Calculated properties

Crystal, System, Theory, Remark, Result
"isolated Mn atom on defective free-standing ML 1T-ZrS2 (one V_S, upper S sublayer)", -, r2SCAN+rVV10, not checked against measurements, "permeation barrier through the sheet from the upper side, relative to the adsorption site where the atom lands 1.86 eV; E_a for penetration of the sheet from below, from the landing site 2.23 eV"
one Pd atom on free-standing monolayer 1H-MoS2 with one S vacancy in the upper face, -, RPBE on r2SCAN+rVV10 geometries, not checked against measurements, "permeation barrier through the sheet from the upper side, relative to the adsorption site where the atom lands 6.22 eV; E_a for penetration of the sheet from below, from the landing site 4.52 eV"
one Ti atom on free-standing monolayer 1H-MoTe2 with one Mo vacancy, -, rev-vdW-DF2 on r2SCAN+rVV10 geometries, not checked against measurements; the top is a crossing of two electronic states; a trap on the path costs more to leave; leaving the opening costs more, out-of-plane migration barrier through the layer from the landing site 0.15 eV
one Ga atom on free-standing monolayer 1T-ZrS2 with one S vacancy in the upper face, -, RPBE on r2SCAN+rVV10 geometries, not checked against measurements, "permeation barrier through the sheet from the upper side, relative to the adsorption site where the atom lands 2.28 eV; E_a for penetration of the sheet from below, from the landing site 2.40 eV"
one Ag atom on free-standing monolayer 1H-MoS2 with three empty S columns about one ring, -, r2SCAN+rVV10, not checked against measurements; assumes that the spin changes freely, out-of-plane migration barrier through the layer from the landing site 2.42 eV
Ca adatom on substrate-free graphene with a 5/7-ring tilt grain boundary of misorientation 21.8°, -, rev-vdW-DF2 on r2SCAN+rVV10 geometries, not checked against measurements, out-of-plane migration barrier through the layer from the landing site 9.31 eV
single Ta atom on freestanding 1H-MoSe2 monolayer with an Se divacancy formed by removing the top and bottom Se atoms of one column, -, r2SCAN+rVV10, not checked against measurements; leaving the opening costs more, out-of-plane migration barrier through the layer from the landing site 1.99 eV
"single Na adatom on free-standing monolayer h-BN with an H-terminated six-atom ring vacancy (6 rim atoms, one H each)", -, rev-vdW-DF2 on r2SCAN+rVV10 geometries, not checked against measurements, out-of-plane migration barrier through the layer from the landing site 1.17 eV
one S atom on free-standing monolayer h-BN with a single N vacancy, "the relaxed defect's two sides differ, and one is called the upper", rev-vdW-DF2 on r2SCAN+rVV10 geometries, "r2SCAN+rVV10 missed the one such barrier measured; only between two bound sites, not for getting free; leaving the opening costs more; partly strain, at r2SCAN+rVV10's lattice constant", barrier to pass through the sheet from where it lands (from above) 1.98 eV; barrier to pass through the sheet from where it lands (from below) 1.98 eV
one W atom on free-standing monolayer 1T-HfS2 with one S vacancy in the upper face, -, rev-vdW-DF2 on r2SCAN+rVV10 geometries, not checked against measurements; assumes that the spin changes freely, "permeation barrier through the sheet from the upper side, relative to the adsorption site where the atom lands 1.88 eV; E_a for penetration of the sheet from below, from the landing site 2.12 eV"
one Sb atom on free-standing monolayer 1H-MoS2 with Nb in place of one Mo, -, r2SCAN+rVV10, not checked against measurements; assumes that the spin changes freely, out-of-plane migration barrier through the layer from the landing site 6.71 eV
one Sn atom on free-standing graphene with a six-atom hole (one ring) whose 6 rim atoms each carry one F, -, rev-vdW-DF2 on r2SCAN+rVV10 geometries, "not checked against measurements; a trap on the path costs more to leave; the highest hop lies on one face, not in the crossing", out-of-plane migration barrier through the layer from the landing site 0.56 eV
one Cs atom on free-standing graphene with a divacancy whose 4 rim atoms are replaced by N, -, r2SCAN+rVV10, not checked against measurements, out-of-plane migration barrier through the layer from the landing site 8.32 eV
"one Re atom on a perfect, vacancy-free 1H-MoSe2 ML sheet (freestanding)", -, HSE06+rVV10 on r2SCAN+rVV10 geometries, not checked against measurements; a trap on the path costs more to leave, out-of-plane migration barrier through the layer from the landing site 0.05 eV
single Mn atom adsorbed on unsupported monolayer h-BN with an O-substituted B vacancy (3 rim sites occupied by O), -, HSE06+rVV10 on r2SCAN+rVV10 geometries, not checked against measurements; assumes that the spin changes freely, out-of-plane migration barrier through the layer from the landing site 3.31 eV
lone Co atom on a substrate-free pristine GaS single layer, -, RPBE on r2SCAN+rVV10 geometries, not checked against measurements; a trap on the path costs more to leave, out-of-plane migration barrier through the layer from the landing site 0.48 eV
"one Li atom on free-standing monolayer 1T-HfS2 with two S vacancies, one in each face and as close as they can be", -, RPBE on r2SCAN+rVV10 geometries, not checked against measurements, out-of-plane migration barrier through the layer from the landing site 2.02 eV
one V atom on free-standing pristine monolayer 1T-HfS2, -, RPBE on r2SCAN+rVV10 geometries, not checked against measurements; the saddle is unconfirmed; an electronic state is unsure; assumes that the spin changes freely, out-of-plane migration barrier through the layer from the landing site 2.56 eV
"lone Ni atom on free-standing graphene with a single C vacancy, strained by +2% biaxially", -, RPBE on r2SCAN+rVV10 geometries, not checked against measurements; leaving the opening costs more, out-of-plane migration barrier through the layer from the landing site 1.64 eV
lone magnesium atom on a free-standing one-layer 1H-MoSe2 membrane with one missing Se atom in the top face, -, HSE06+rVV10 on r2SCAN+rVV10 geometries, not checked against measurements; assumes that the spin changes freely, "permeation barrier through the sheet from the upper side, relative to the adsorption site where the atom lands 4.25 eV; E_a for penetration of the sheet from below, from the landing site 2.80 eV"
single Rh atom on freestanding 1H-MoTe2 monolayer with an Te divacancy formed by removing the top and bottom Te atoms of one column, -, r2SCAN+rVV10, not checked against measurements; a trap on the path costs more to leave; leaving the opening costs more, out-of-plane migration barrier through the layer from the landing site 0.18 eV
one Sc atom on free-standing pristine graphene, -, rev-vdW-DF2 on r2SCAN+rVV10 geometries, not checked against measurements; assumes that the spin changes freely, out-of-plane migration barrier through the layer from the landing site 7.10 eV
isolated Pd atom on substrate-free 1T-HfS2 single layer with a cross-layer S vacancy pair on nearest-neighbour top and bottom sites, -, HSE06+rVV10 on r2SCAN+rVV10 geometries, not checked against measurements; leaving the opening costs more, out-of-plane migration barrier through the layer from the landing site 1.41 eV
single V atom on freestanding 1H-WSe2 monolayer with an Se divacancy formed by removing the top and bottom Se atoms of one column, -, rev-vdW-DF2 on r2SCAN+rVV10 geometries, not checked against measurements, out-of-plane migration barrier through the layer from the landing site 1.73 eV